Simulation summary

With DD-RSH-CAM, we obtain for O vacancy in Tl2TeO3 (P21/c) (site 4e at 0.41 0.7 0.3) (remark: further charges may be stable) a (0/+2) level relative to the valence band maximum of 2.00 eV and a (0/+2) level's depth below the conduction band minimum of 1.54 eV.
Calculations on a defect pair of beryllium replacing aluminum and yttrium replacing aluminum in wurtzite AlN (P63mc) with PBE0 (remark: the host may rearrange around Be_Al–Y_Al(+1)) yield a complex binding energy ((Be_Al-Y_Al)^{+1} from Be_Al^{0} + Y_Al^{+1}, > 0 is attractive) of 0.49 eV.
Calculations on potassium replacing barium in BaThBr6 (Pmma) (in the growth that favours it most) with r2SCAN+rVV10 with HSE06 band edges (remark: further charges may be stable) yield a defect formation enthalpy with the Fermi energy at midgap of 0.13 eV.
Calculations on sulfur replacing nitrogen in Y2ScN3 (P-3m1) (site 2d at 1/3 2/3 0.85) with r2SCAN with HSE06 band edges (remark: further charges may be stable) yield a (0/+1) level relative to the valence band maximum of 0.99 eV and a (0/+1) level's depth below the conduction band minimum of 0.00 eV.
With r2SCAN, we obtain for the (10-10) surface of BaGaGe (P63/mmc) (ending in 0.5 Ba (out of 2 Ba) over Ga (out of GaGe), Ge (out of GaGe), 1.5 Ba (out of 2 Ba) and GaGe) a surface energy σ of 0.78 J m-2.
Calculations on a nitrogen vacancy in Al11O15N (P1) (in the growth that favours it most) with r2SCAN with HSE06 band edges (remark: further charges may be stable) yield a defect formation enthalpy with the Fermi energy at midgap of 0.86 eV.
Calculations on cerium replacing strontium in tetragonal SrTiO3 with r2SCAN with HSE06 band edges (remark: further charges may be stable; By its imaginary polar vibration the perfect crystal would distort at 0 K, and these numbers are for the undistorted form) yield a no. of unpaired electrons for defect charge +2 of 0.00 and a no. of unpaired electrons for defect charge +1 of 1.
With r2SCAN, we obtain for the (10-17) face of Li16Ta2ON8 (R-3) (N (out of LiTaN2) termination above Li, half a plane of Li, half a plane of Li, N, LiTaN (out of LiTaN2) and 2 Li) an energy of occupied surface states above the valence band maximum of 1.00 eV, an empty surface state depth below E_C of 1.59 eV and a half the trace of the surface stress tensor (tensile positive) of 0.1 N/m.
Calculations on the (101) face of PtSe (P42/mmc) (Se termination above 2 Pt, from the bulk band edges) with HSE06 yield an E_vac − E_VBM of 6.02 eV.
With r2SCAN with HSE06 band edges, we obtain for interstitial fluorine in CaInF5 (C2/c) a (0/+1) level relative to the valence band maximum of 1.06 eV, a (0/+1) level's depth below the conduction band minimum of 6.31 eV, a (-1/0) level relative to the valence band maximum of 1.91 eV and a (-1/0) level's depth below the conduction band minimum of 5.46 eV.
With HSE06, we obtain for the (001) face of Bi4MgO8 (P-1) (half a plane of Bi termination above Bi and O, from the bulk band edges) an E_vac − E_VBM of 5.00 eV.
Calculations on Si on Ga's site in CuGa2AsS2 (I-4m2) with r2SCAN with HSE06 band edges yield a (0/+1) level relative to the valence band maximum of 1.09 eV and a (0/+1) level's depth below the conduction band minimum of 0.08 eV.